α-cristobalite SiO2(101) slab bearing 4.9 single silanols (≡Si-OH) per square nanometer of surface, band of the O-H stretch of weakly hydrogen-bonded OH bonded to Hf and Si (one mode per cell) at the reacting site after the step O-HfCl3* + iPrOH → O-HfCl2(OiPr)* + HCl (earlier: HfCl4 binds at O-H and loses Cl as HCl), 1.6 nm² surface cell by DFT-PBEsol (remark: not checked against measurements; another conformer than in r2SCAN+rVV10; the product may have lower forms; rough, from few k-points) -> total in-plane IR intensity per cell (both components added) 860 km/mol